Simulation summary

- tetragonal Ti3As (space group I-4, No. 82), Nb at the Ti position (next to 2 As and 10 Ti), 1/24 substitution: DFT (PBEsol) density of states within about 0.4 eV of the Fermi level 0.889 states/eV per atom
- tetragonal Nb3Mo2 (space group I4/mmm, No. 139), Mn at the Mo position, 1/10 substitution: r2SCAN meta-GGA density of states within about 0.4 eV of the Fermi level 0.749 states/eV per atom